zirconia (Pca21) | DFT (r2SCAN) (remark: doubtful: it includes the strain energy of another functional's geometry) | formation energy: -3.78 eV per atom [measured: ZrO2 (monoclinic, P21/c): formation enthalpy -259 kcal/mol (298 K)]
RbBH4, (001) film, about 10 Å thick (on the ordered crystal's own axes), with F for the outermost H | revPBE | ionization potential: 6.20 eV
enargite-type copper thiophosphate, H_i (q = 0) center, periodic cell with 32 atoms | DFT-PBEsol | calculated widest gap near the Fermi level: 0.291 eV | calculated gap between filled and empty levels: 0.000 eV
InGaO3 (Cm), In_Ga (q = 0) center (6-fold site), periodic cell with 30 atoms | DFT-PBEsol | mean outward shift of the defect site's first shell of neighbours: 0.128 Å | largest shift of a host atom: 0.197 Å
3C-silicon carbide, (110) slab, H-terminated 6.2 Å slab | PBEsol+D3 (remark: doubtful: it includes the strain energy of another functional's geometry) | surface energy relative to the bulk and H2 molecules: 0.029 J/m²
TiCuAl4 (I-4m2), Pd substituting for Cu, 1 in 4 | DFT-PBE | density of states within about 0.4 eV of the Fermi level: 0.423 states/eV per atom
Si3Ge2C3 (Fmm2), (110) slab, 9.5 Å slab | DFT-PBEsol | ionization potential: 4.77 eV
rock-salt strontium telluride (Fm-3m), (110) slab, 11.9 Å slab | DFT-PBE | mean distance to the nearest neighbour: 3.289 Å | distance between the film's outermost nuclei: 9.616 Å | shortest distance between two atoms: 3.222 Å
Al4TeSe2S (P3m1), P_Se center (site 2 of 2), on 1 of 8 sublattice sites | MACE-MPA-0 (machine-learned potential) (remark: doubtful: it includes the strain energy of another functional's geometry) | substitution energy: 1.28 eV
Fe3Al (Fm-3m), Cd substituting for Al, 1 in 8 | MACE-MPA-0 (machine-learned potential) | substitution energy: 2.28 eV
Ga2AsSb (Pmm2), Sn_As center (site 1 of 2), on 1 of 6 sublattice sites | MACE-MPA-0 (machine-learned potential) | substitution energy: 0.84 eV
Ru2P (Fm-3m) | DFT (LDA) (remark: doubtful: it includes the strain energy of another functional's geometry) | formation energy: -0.32 eV per atom